Simulation summary

With rev-vdW-DF2, we obtain for Zn(C2H5)* on Ru(0001) (remark: this method missed its lab check) a formation energy referenced to solid Zn and gas-phase CH4 and H2 of 0.63 eV.

Calculations on CH3NH adsorbed on Mo(111) with optB88-vdW//rev-vdW-DF2 (remark: the same calculation in rev-vdW-DF2 missed its lab check) yield an energy of formation from CH4(g), NH3(g) and H2(g) of -0.38 eV.